Calculated properties

Formula, Space group, System, Method, Remark, Result
clean Ru(0001), -, "surface Ru atom (bonded to 9 Ru, and to W of the adsorbate; level with the adsorbate-free surface's top heavy atom) beside the adsorbed product of the step W(CO)6 → W(CO)5* + CO*, coverage 0.99 × 10¹⁴ cm⁻²", r2SCAN+rVV10, the product may have lower forms, shortest bond length Ru-Ru 2.58 Å; longest bond length Ru-Ru 2.76 Å; bond length Ru-W (to the adsorbate) 3.23 Å
monoclinic HfO2, P21/c, "Os on Hf's site, charge +2, spin 1, about C1 symmetry, nucleus: O with 1 Os at 2.09 Å, 3 Hf at 2.22 to 2.30 Å and 2 O at 2.38 to 2.39 Å, 2.09 Å from the atom with the most spin", DD-PBE0 on HSE06 geometries, -, isotropic ¹⁷O hyperfine coupling a 1.17 MHz; axial ¹⁷O hyperfine coupling b (A∥ = a + 2b) 3.43 MHz; quadrupole coupling eQVzz/h of ¹⁷O -6.48 MHz; net spin on the atom (in its Voronoi cell) 0.003 electrons
α-cristobalite SiO2(101) with 4.9 single silanols per nm², -, "reaction O-WF5* + HCOOH → O-WF4(O2CH)* + HF (co-reactant's ligand exchange; following O-H* + WF6 → O-WF5* + HF; the grafted W is bonded to one O of the surface), 1.63 nm² cell", transition-state theory on RPBE//r2SCAN+rVV10, r2SCAN+rVV10 missed its lab check on barriers; a higher saddle may lie on the way, "log10 of the rate of crossing the barrier in s⁻¹ (from the gas at 1 Torr, per free site, 100 °C) -13.5; log10 of the rate of crossing the barrier in s⁻¹ (from the gas at 1 Torr, per free site, 200 °C) -10.6; log10 of the rate of crossing the barrier in s⁻¹ (from the gas at 1 Torr, per free site, 300 °C) -8.6; log10 of the rate of crossing the barrier in s⁻¹ (from the gas at 1 Torr, per free site, 400 °C) -7.2; log10 of the rate constant of crossing the barrier in s⁻¹ (from the adsorbed state, 100 °C) -5.7; log10 of the rate constant of crossing the barrier in s⁻¹ (from the adsorbed state, 200 °C) -2.0"
hydrogen interstitial (H_i) in a-In-Ga-Zn-O with In:Ga:Zn = 1:1:4, -, "156-atom cell, configuration 4", HISS + transition-state theory with r2SCAN prefactors, "a learned potential made the glass; the activation energy is too high, to judge by measurements", "log10 of the defect's diffusivity in cm²/s (charge +1, at 100 °C) -16.4; log10 of the defect's diffusivity in cm²/s (charge +1, at 200 °C) -13.2; log10 of the defect's diffusivity in cm²/s (charge +1, at 300 °C) -11.2; log10 of the defect's diffusivity in cm²/s (charge +1, at 400 °C) -9.8"